Calculations on Ni3CoSi4 (R3) with r²SCAN yield a near-Fermi-level density of states (DOS, window half-width ≈ 0.2 eV) of 0.237 states/eV per atom.
Calculations on Cr2MoC (Cmcm) (+0.75% [100] uniaxial strain) with r²SCAN yield a near-Fermi-level density of states (DOS, window half-width ≈ 0.2 eV) of 0.703 states/eV per atom, an energy relative to the unstrained structure of 0.656 meV/atom and a uniaxial normal stress (compression negative) of 2.779 GPa.
Calculations on PtTiTe4 (P2/m) with LAK yield a near-Fermi-level density of states (DOS, window half-width ≈ 0.2 eV) of 0.473 states/eV per atom.
With rev-vdW-DF2, we obtain for Sn2Ta2S5Se3 (P3m1) (at 3 GPa) an atomic volume of 20.8 Å^3/atom.
With GGA-PBEsol, we obtain for BaMg2Au2 (I4/mmm) (+1.5% uniaxial strain along [001]) an atomic volume of 24.5 Å^3/atom.
Calculations on Cu4Ca3Sr (P3m1) (+2% [1-100] uniaxial strain) with HSE yield a theoretical bandgap of 0.00 eV.
Calculations on AgC4N3 (Ima2) (ε_biax = +1.6% in the (010) plane) with rev-vdW-DF2 yield a theoretical direct gap E_g,dir of 3.411 eV.
Calculations on C6H10O3 (P3_2) with evGW@r2SCAN yield a theoretical bandgap of 9.19 eV.
With N12, we obtain for InAl2B2As5 (R3m) a heat of formation of 0.08 eV/atom.
Calculations on PdFe5Mn2 (Imm2) with MACE-MPA-0 (machine-learned potential) (remark: not the ground state) yield a frequency of the lowest Γ-point optical mode (negative values denote imaginary frequencies) of 68.95 cm⁻¹.
With MS-B86bl, we obtain for RuTaGe (P-6m2) an atomic volume of 15.1 Å^3/atom.
Calculations on Al3ScBN5 (Cm) with HSE yield a theoretical direct gap E_g,dir of 3.750 eV.